Calculations on PdCo3Se8 (C2/m) with r2SCAN+rVV10 yield a ħω_p of 3.84 eV, a Fermi-surface rms average of vF of 4.44 ×10⁵ m/s, a ρ0λ product of 16.2 ×10⁻¹⁶ Ω m², a minimum unscreened plasma frequency of 2.96 eV, a maximum plasma frequency of 4.30 eV and a ρλ product along the best axis of 13.1 ×10⁻¹⁶ Ω m².